Simulation summary

Calculations on a substitutional sodium impurity at the silicon site (Na_{Si}) in 3C-CSi (F-43m, #216) (neutral, 3 unpaired electrons) with PBEsol (partly with r2SCAN force constants) + T-matrix and Boltzmann transport (remark: the same calculation in r2SCAN missed its lab check; leaves out scattering by the defect's spin or reorientation; may not be converged in the phonon mesh; the change in the bonds probably reaches beyond the atoms calculated; from a small supercell, whose images affect the defect strongly) yield a defect concentration at which κ_latt(300 K) is 10% below its defect-free value of 2.8e+18 cm⁻³ and a defect concentration at which κ_latt(300 K) is 50% below its defect-free value of 5.9e+19 cm⁻³.